formula & symmetry & functional & result \\
\hline
Tc$_2$Br$_8$F & P$\bar{1}$, no. 2 & r²SCAN+rVV10 & Fermi-level density of states 0.44 per eV per atom \\
CaBi(BF$_4$)F$_6$ & P2$_1$/c, no. 14 & DFT-r2SCAN & mean net atomic charge of Ca from Bader analysis 1.76 e; mean net atomic charge of Bi from Bader analysis 3.04 e; mean net atomic charge of B from Bader analysis 2.53 e; mean net atomic charge of F from Bader analysis -0.73 e \\
ScPd$_5$ & P$\bar{6}$2m, no. 189 & DFT-r2SCAN & Bader volume averaged over Sc sites 9.9 Å3; Bader volume averaged over Pd sites 16.6 Å3 \\
CsScCrCl$_6$ & C2, no. 5 & r²SCAN+U+rVV10 & Weiss temperature 1.9 K \\